Simulation summary

harmonic transition-state theory on RPBE//rev-vdW-DF2 run on reaction Ru(cymene)(chd)* → Ru(cyclo[CH2CHCHCHCHCH])(cymene)* + H* on Ru(10-15) precovered with 11.8 H per nm², 1.69 nm² cell, chd: 1,3-cyclohexadiene, cymene: p-cymene (remark: no saddle, as the path falls straight to the products; may be too fast, as any rise to the separated fragments isn't counted) finished: log10 γ (reaction probability per gas-phase collision with the surface, no blocking by the layer, 300 °C) = -11.9
LAK on r²SCAN geometries run on amorphous indium-zinc oxide (1:5 In:Zn), In atom (bonded to 5 O; to 6 O without the defect; 3.78 Å from the defect) at interstitial H (charge -1; as a hydroxyl; nearest metals Zn at 2.3 Å, Zn at 2.3 Å, Zn at 2.6 Å, In at 2.6 Å and In at 2.6 Å) (remark: such values missed their lab check, which had only other elements; a learned potential made the glass; metals trap two of the electrons, and in HSE06 such forms are almost never as stable as charge +1) finished: ¹¹⁵In quadrupolar coupling constant C_Q = 250 MHz
harmonic transition-state theory on r²SCAN+rVV10//rev-vdW-DF2 run on reaction AlH2(EtCp)* → AlH(EtCp)* + H* on Al/Ru-terminated RuAl(110) (remark: the same calculation in rev-vdW-DF2 missed its lab check on barriers; the slab's lower magnetic state isn't used) finished: log10 of the probability of reaction per surface impingement from the gas at 300 °C = 0.0
DD-PBE0 on HSE06 geometries run on zinc-blende SiGe (F-43m), Sn on Ge's site next to a vacancy of Si, an ordered alloy, charge +1, spin 1/2, about Cs symmetry, nucleus: Si with 4 Ge at 2.39 to 2.42 Å, 6.01 Å from the atom with the most spin, mean of 2 alike (remark: sensitive to the k-mesh) finished: N↑ − N↓ in the atom's Voronoi cell = 0.020 electrons